First-principles data

amorphous InGaZnO4, O atom (neighbours Ga at 1.98 Å (which has 4 O), In at 2.13 Å (5 O), Zn at 2.16 Å (5 O), In at 2.20 Å (5 O); 2.27 Å from the defect) at an O vacancy (charge +2; the missing O was bonded to 1 In, 2 Ga and 1 Zn; nearest metals Ga at 2.3 Å, In at 2.4 Å, Ga at 2.5 Å, Ga at 2.8 Å and Zn at 2.9 Å), 1 eV broadening, energy scale calibrated to ZnO's measured peak; r2SCAN with half a core hole (remark: not checked against measurements; a learned potential made the glass); maximum cross-section σ_max of the 1st of 4 O K-edge absorption peaks 1.22 Mb; O K-edge absorption cross section at the 2nd of 4 peaks 0.70 Mb; O K-edge XANES intensity at the top of peak 3 of 4 (as a cross section) 0.61 Mb; O K-edge absorption cross section at the 4th of 4 peaks 0.62 Mb